Simulation summary

[r2SCAN] Bi2IrMg8 (C2/m, monoclinic): distance between the nearest magnesium and iridium atoms = 2.62 Å, nearest-neighbour spacing d(Mg–Mg) = 2.88 Å, distance between the nearest magnesium and bismuth atoms = 3.02 Å